{"compound": "cubic Fe3Mn4CdO12", "space_group": "Im-3, cubic", "method": "DFT-r2SCAN", "volume [Å³ per atom]": 9.7}
{"compound": "trigonal IrRuNaO6", "space_group": "P312, trigonal", "method": "DFT-HSE06", "largest atomic moment [μB]": 1.47, "magnetisation [T]": 0.00}
{"compound": "orthorhombic Cs2SiP2", "space_group": "Ibam, orthorhombic", "method": "DFT-HSE06", "calculated band gap [eV]": 2.01}
{"compound": "LiCoFeF6", "space_group": "P42nm", "method": "r²SCAN+U", "largest altermagnetic splitting [eV]": 0.22, "mean altermagnetic splitting [eV]": 0.031, "lead of the best altermagnetic order over the best other [meV per magnetic atom]": 0.4}